DFT results

When Al1 O3 V1 (P6$_3$/mmc) (spins up-up-down-down) is calculated with DFT-LDA, the largest on-site spin moment is 1.814 Bohr magnetons and the relative energy (FM start = 0) is -0.347 meV per V atom.
We ran vdW-DF-cx on CsVAs2O7 (C2) (+4.5% biaxial strain in the (010) plane) and found that its largest on-site spin moment is 1.808 Bohr magnetons.
We ran DFT (PBEsol) on Mg4 O5 V1 (I4/m) (spins 120° spiral) and found that its largest on-site spin moment is 2.495 Bohr magnetons and its relative energy (FM start = 0) is -69.88 meV per V atom.
We ran DFT-LDA on MgV2S4 (Fd-3m) (spins up-up-down-down) and found that its largest on-site spin moment is 1.455 Bohr magnetons and its relative energy (FM start = 0) is 4.324 meV per V atom.
We ran HISS on CoC$_4$N$_2$H$_4$Cl$_2$ (Cmmm) and found that its largest on-site spin moment is 0.902 Bohr magnetons.
When Ag2MnGeSe4 (I-42m) is calculated with HSE06 hybrid DFT, the largest on-site spin moment is 4.574 Bohr magnetons.
When Hf3 O8 V1 (Pm) is calculated with MS1, the largest on-site spin moment is 0.989 Bohr magnetons.
We ran M06-SX on K2BaIrO4 (I-4m2) (-1% biaxial strain in the (001) plane) and found that its largest on-site spin moment is 1.836 Bohr magnetons.